[HSE06 hybrid DFT] Lu3AlO6 (R-3), (21-34) surface, ending in LuO over LuO2, from the bulk band edges: valence band maximum below the vacuum level = 6.33 eV
[HSE06 hybrid DFT] Sr4Te3S (P2/c, #13), (010) surface plane, terminated by Sr2TeS over 2 Sr, from the bulk band edges: valence band maximum below the vacuum level = 4.61 eV
[HSE06 hybrid DFT] Ag3Ga2AlSe6 (I-4), (110) surface, ending in 3 Se over Ag3Ga3, from the bulk band edges: valence band maximum below the vacuum level = 6.14 eV
[HSE06 hybrid DFT] FeIn(AsO4)2 (I-4m2, #119), (101) surface plane, terminated by Fe over 2 O, from the bulk band edges: valence band maximum below the vacuum level = 8.83 eV
[r2SCAN meta-GGA] wurtsalt ZnZrN2 (P3m1), (11-20) surface, ending in ZnZrN2 over ZnZrN2, from the bulk band edges: valence band maximum below the vacuum level = 4.27 eV
[r2SCAN meta-GGA] BeSiAsP (I2_12_12_1, #24), (011) surface plane, terminated by half a plane of As over Be, from the bulk band edges: valence band maximum below the vacuum level = 4.98 eV
[HSE06 hybrid DFT] CdGa2SnAs4 (I-42m, #121), (101) surface plane, terminated by half a plane of Cd over As, from the bulk band edges: valence band maximum below the vacuum level = 4.97 eV
[r2SCAN meta-GGA] rhombohedral holmium oxide fluoride, (10-11) surface plane, terminated by F over Ho, from the bulk band edges (remark: 4f levels left out): valence band maximum below the vacuum level = 7.55 eV
[HSE06 hybrid DFT] Sr2SiTe2S2 (P2_1/m, #11), (10-1) surface plane, terminated by Sr over Te, from the bulk band edges: valence band maximum below the vacuum level = 4.34 eV
[HSE06 hybrid DFT] Cd(H2PO3)2·H2O (P-1, #2), (010) surface plane, terminated by H over O, from the bulk band edges: valence band maximum below the vacuum level = 8.93 eV
[r2SCAN+U] Y3CoO6 (Cmc21), (110) surface, ending in O over Y, from the bulk band edges: valence band maximum below the vacuum level = 5.28 eV
[HSE06 hybrid DFT] BeCdSi2P4 (I-4, #82), (001) surface plane, terminated by half a plane of P over BeSi, from the bulk band edges: valence band maximum below the vacuum level = 6.38 eV